First-principles data

GFN1-xTB (tight binding) predicts that C1 Ge1 Si8 (space group Imm2, No. 44) has a shear modulus (Hill average) of 50.99 GPa, a Young's modulus (Hill average) of 131.0 GPa, a Poisson's ratio (Hill average) of 0.284, a Vickers hardness (empirical estimate) of 7.700 GPa and a longitudinal speed of sound in a polycrystal of 8.029 km/s.
PET-OMAD-S+D3(BJ) (machine-learned potential) gives Al1 N6 Sc3 Y2 (space group C2/m, No. 12) a shear modulus (Hill average) of 134.9 GPa and a Young's modulus (Hill average) of 329.5 GPa.
MACE-MPA-0 (machine-learned potential) predicts that Ge2 Mo1 Ni1 Pd2 (space group P-4m2, No. 115) has a shear modulus (Hill average) of 25.98 GPa, a Young's modulus (Hill average) of 73.58 GPa, an elastic constant C11 of 163.1 GPa, an elastic constant C12 of 142.7 GPa, an elastic constant C13 of 121.7 GPa and an elastic constant C33 of 228.9 GPa.
SevenNet-0 (machine-learned potential) predicts that O9 Pb2 Sn1 Ti3 (space group P-3m1, No. 164) has a shear modulus (Hill average) of 82.45 GPa, a Young's modulus (Hill average) of 213.1 GPa, an elastic constant C11 of 281.6 GPa, an elastic constant C12 of 115.8 GPa, an elastic constant C13 of 115.6 GPa and an elastic constant C33 of 283.2 GPa.
MACE-MPA-0 (machine-learned potential) predicts that TiGe2O6 (space group C2) has a shear modulus (Hill average) of 19.75 GPa, a Young's modulus (Hill average) of 46.64 GPa, a Poisson's ratio (Hill average) of 0.181, a longitudinal speed of sound in a polycrystal of 3.940 km/s, a transverse speed of sound in a polycrystal of 2.459 km/s and an elastic Debye temperature of 317.9 K.
SevenNet-l3i5+D3(BJ) (machine-learned potential) gives Cu2 Ga1 In1 O4 (space group P-6m2, No. 187) a shear modulus (Hill average) of 43.74 GPa, a Young's modulus (Hill average) of 119.5 GPa, an elastic constant C11 of 187.0 GPa, an elastic constant C12 of 93.86 GPa, an elastic constant C13 of 114.4 GPa and an elastic constant C33 of 418.5 GPa.
MACE-MPA-0 (machine-learned potential) gives Au1 Cu3 Sn4 (space group P2/m, No. 10) a shear modulus (Hill average) of 21.75 GPa, a Young's modulus (Hill average) of 59.22 GPa, a Poisson's ratio (Hill average) of 0.361, a longitudinal speed of sound in a polycrystal of 3.390 km/s, a transverse speed of sound in a polycrystal of 1.580 km/s and an elastic Debye temperature of 193.4 K.
PET-OMat-S (machine-learned potential) predicts that F2 Mg1 (space group P4_2/mnm, No. 136) (in the MnF2 lattice) has a shear modulus (Hill average) of 28.43 GPa, a Young's modulus (Hill average) of 65.03 GPa, a Poisson's ratio (Hill average) of 0.143, a longitudinal speed of sound in a polycrystal of 5.230 km/s, a transverse speed of sound in a polycrystal of 3.374 km/s and an elastic Debye temperature of 459.6 K. Experiment gives unstrained F2 Mg1 (rutile, P42/mnm) a shear modulus of 54.6 GPa (single crystal, 293 K, Hill average from single-crystal constants, ultrasonic pulse), a longitudinal speed of sound of 7.41 km/s (polycrystal, 298 K, ultrasonic pulse) and a transverse speed of sound of 4.164 km/s (polycrystal, 298 K, ultrasonic pulse). Experiment gives unstrained F2 Mg1 (tetragonal, P42/mnm) a Young's modulus of 117 GPa (ceramic), a Poisson's ratio of 0.271 and a Debye temperature of 535 K (single crystal).
DFT (LDA) predicts that zincblende SnC (space group F-43m, No. 216) has a shear modulus (Hill average) of 87.59 GPa, a Young's modulus (Hill average) of 215.0 GPa, an elastic constant C11 of 206.9 GPa, an elastic constant C12 of 93.60 GPa and an elastic constant C44 of 117.3 GPa.
SevenNet-l3i5 (machine-learned potential) gives Zr6BiSb (space group P-6m2) a shear modulus (Hill average) of 17.26 GPa, a Young's modulus (Hill average) of 49.08 GPa, an elastic constant C11 of 130.6 GPa, an elastic constant C12 of 95.75 GPa, an elastic constant C13 of 81.84 GPa and an elastic constant C33 of 161.1 GPa.
PET-OMat-S (machine-learned potential) gives Au1 In1 Pd1 Zr1 (space group P4mm, No. 99) a shear modulus (Hill average) of 21.19 GPa, a Young's modulus (Hill average) of 58.87 GPa, an elastic constant C11 of 122.9 GPa, an elastic constant C12 of 94.34 GPa, an elastic constant C13 of 59.48 GPa and an elastic constant C33 of 129.2 GPa.
PET-OMat-S (machine-learned potential) gives NaAgCl2 (space group P4/mmm) a shear modulus (Hill average) of 11.65 GPa, a Young's modulus (Hill average) of 31.18 GPa, an elastic constant C11 of 47.05 GPa, an elastic constant C12 of 25.62 GPa, an elastic constant C13 of 22.60 GPa and an elastic constant C33 of 52.67 GPa.